Calculated properties

[rev-vdW-DF2] SiO2 (amorphous, surface OH: 4.1 nm⁻²), band of the twist of CH2 bonded to two C (mixed with the twist of CH2 bonded to C and Si; one mode per cell) at the reacting site before the step O-H* + O-Si(nPr)Cl2* → (O)2Si(nPr)Cl* + HCl (earlier: Si(nPr)Cl3 binds at O-H and loses Cl as HCl), lateral cell size 1.5 nm² (remark: such values missed their lab check in r2SCAN+rVV10; one small patch, and a learned potential made the glass): harmonic frequency = 1285 cm⁻¹
[optB86b-vdW on r2SCAN geometries] NbSi2 (P6_222), Ir diffusion by exchange with a vacancy, Nb-site substitutional–vacancy pair, vacancy also on the Nb site (remark: the same calculation in r2SCAN missed its lab check; an upper bound): Q at fixed vacancy concentration = 4.44 eV
[r2SCAN-D4//ωB97X-D3(BJ)] gas-phase dissociative ionization e⁻ + SbMe2(OiPr) → SbMe2 + OiPr⁺ (rearranged) + 2 e⁻ (remark: not checked against measurements): thermochemical threshold at 0 K = 8.53 eV
[r2SCAN meta-GGA] diffusion of P in the plane of the coincidence interface of Cu(111) with Si-terminated 3C-SiC(111), coincidence-site match of 13:9 surface cells, θ = 13.9°, SiC strain -1.4%, -1.4% (remark: this method missed its lab check; an idealized interface): activation energy for migration of the P–vacancy pair on Cu sites along [-101] = 1.43 eV, activation energy for migration of the P–vacancy pair on Cu sites along [1-21] = 1.43 eV
[ωB97M-V/SMD//B3LYP-D4] Sc-O bond breaking by H2O2(aq), without O-O scission, in Sc2O3 modeled as a ScCl2(H2O)-OSc(OH)2(H2O) cluster, 3 additional explicit water molecules, 1 M etchant, pathway in which the metal first binds the incoming group (remark: this method missed its lab check; the change with temperature is unreliable; the metal has fewer neighbors than in many solids, so may react far more easily than its film; the metal may hold too few waters; ωB97M-V's barriers on metals are below measured ones; forms with a further bridge, which can be much lower, were left out): overall free-energy barrier ΔG‡ (80 °C, largest climb from the reactants or any earlier minimum) = 54.9 kJ/mol, lg(k/s⁻¹) per bond from Eyring theory at 80 °C and c(etchant) = 1 mol/L = 4.7
[HSE06 hybrid DFT] HfO4Si (I4_1/amd), (Vac_O + N_O) complex, ground-state structure at each charge state q (remark: its two charges lie on unlike sites or axes; not checked against measurements): thermodynamic transition level ε(+1/-1) relative to the valence band maximum at a hydrostatic volumetric strain of -1.5% = 3.746 eV, thermodynamic transition level ε(+1/-1) relative to the valence band maximum at a hydrostatic volumetric strain of +1.5% = 3.814 eV, thermodynamic transition level ε(+1/-1) relative to the valence band maximum under -2% biaxial strain in the (001) plane = 3.728 eV, thermodynamic transition level ε(+1/-1) relative to the valence band maximum under +2% biaxial strain in the (001) plane = 3.819 eV, CTL (+1/-1) from the valence band edge at -1% strain, [100] uniaxial loading, most favourable orientation = 3.794 eV, CTL (+1/-1) from the valence band edge at +1% strain, [100] uniaxial loading, most favourable orientation = 3.824 eV
[r2SCAN meta-GGA] a-InGaZnO (In:Ga:Zn = 2:1:3), Zn atom (bonded to 4 O; 3.67 Å from the defect) at an O vacancy with one H 3.7 Å away (charge +1; as H on metal; the missing O was bonded to 3 In and 2 Zn; the metals nearest to the vacant site are Zn at 2.2 Å, In at 2.2 Å, In at 2.3 Å, In at 2.5 Å and Zn at 2.5 Å) (remark: such values missed their lab check; a learned potential made the glass): ⁶⁷Zn NMR quadrupolar coupling parameter C_Q = 25.9 MHz, quadrupolar asymmetry = 0.48
[G0W0@ωB97X-D3(BJ)//ωB97X-D3(BJ)] gaseous AsMe2(NHtBu), name: (tert-butylamino)dimethylarsine: ionisation energy of occupied level 7, counted from the highest, degenerate levels grouped = 14.1 eV, ionisation energy of occupied level 8, counted from the highest, degenerate levels grouped = 14.5 eV, ionisation energy of occupied level 9, counted from the highest, degenerate levels grouped = 15.2 eV, ionisation energy of occupied level 10, counted from the highest, degenerate levels grouped = 16.0 eV, ionisation energy of occupied level 11, counted from the highest, degenerate levels grouped = 17.7 eV, ionisation energy of occupied level 12, counted from the highest, degenerate levels grouped = 18.5 eV
[DFT (PBEsol)] wurtzite GaN with As on 4.17% of the anion sites, stress-free, Ga48N46As2 cell, uniform polarization reversal through the layered hexagonal structure (remark: the same calculation in r2SCAN+rVV10 missed its lab check; real films switch at far lower fields): intrinsic coercive field for forward switching, from the steepest slope of the energy path = 37.1 MV/cm, intrinsic coercive field for backward switching, from the steepest slope of the energy path = 37.2 MV/cm
[r2SCAN+rVV10] Na and Al co-doped wurtzite ZnO (25% and 25% of cation sites, respectively), 0 GPa, Zn24Na12Al12O48 quasirandom supercell, single configuration (remark: this method missed its lab check): ε∞ (E ⊥ c) = 3.43, electronic dielectric constant along [0001] = 3.48
[r2SCAN + harmonic transition-state theory] Si2Zr (Cmcm), interstitial P diffusion, kick-out configuration with P in place of Si at the energy minimum, transport along the fastest axis [100] (remark: not checked against measurements; one saddle of the network is mostly a move of host atoms, with an assumed prefactor; a lower path may have been missed; most of the impurity would be trapped at vacancies, so a measured diffusivity would be lower): log10 diffusivity (m²/s, T = 100 °C) = -21.0, log10 diffusivity (m²/s, T = 400 °C) = -14.7, log10 diffusivity (m²/s, T = 800 °C) = -11.8, Arrhenius activation energy E_a of diffusion at 400 °C = 1.04 eV, log₁₀[D₀/(m² s⁻¹)] at 400 °C = -6.9
[r2SCAN ΔSCF] amorphous In-Zn oxide (In:Zn = 1:5), Zn atom (neighbours O at 1.94, 1.97 and 2.01 Å; H at 1.63 Å; nearest metal Zn at 2.86 Å; 1.63 Å from the defect) at an O vacancy holding two H (charge 0; as two H on metals; the missing O was bonded to 2 In and 2 Zn; nearest metals Zn at 2.1 Å, Zn at 2.1 Å, In at 2.2 Å, In at 2.8 Å and Zn at 3.2 Å) (remark: not checked against measurements; a learned potential made the glass): Zn 2p BE shift vs. mean Zn BE of the defect-free film = 0.03 eV
[r2SCAN meta-GGA] zircon-type O4SiZr, (H_i + Y_Zr) complex, charge 0, atom: O with 1 Si at 1.61 Å, 1 Y at 2.20 Å and 1 Zr at 2.20 Å, 2.2 Å from the defect: net Bader charge on O in the ground state = -1.50 e, Δq_Bader(O) relative to the pristine bulk = -0.02 e
[PBE0-D3(BJ)/SMD//B3LYP-D4] aqueous cleavage of the Si-Si bond of SiH2(NH2)-SiH3 (a cluster model of silicon-rich nitride) by water, associative mechanism, in pure water, 3 extra water molecules treated explicitly (remark: this method missed its lab check): overall free-energy barrier ΔG‡ (25 °C, largest climb from the reactants or any earlier minimum) = 71.3 kJ/mol, decadic logarithm of the Eyring–Polanyi rate per bond in s⁻¹ at 25 °C in neat water = 0.3
[PBEsol on r2SCAN+rVV10 geometries] unsupported (101) thin film of I41/amd anatase TiO2 with a thickness of 6 metal-atom layers, 2×1 cell, bare, 1 Sr and 1 V_O per 39 Å² cell with Sr substituted for Ti, dopants in the middle layers (remark: not checked against measurements): solution energy (taking up rock-salt SrO and giving off rutile TiO2) = 1.276 eV per Sr, absolute value of the change in the vacuum potential jump on dopant incorporation = 0.38 eV
[HSE06 hybrid DFT] wurtzite BeO (P6_3mc), Bi_Be center (remark: spin-orbit coupling matters here, and is left out; an unsure finite-size correction; the host's gap may be too narrow): E(3−/5−) - E_VBM = 9.03 eV, E_CBM - E(3−/5−) = 0.53 eV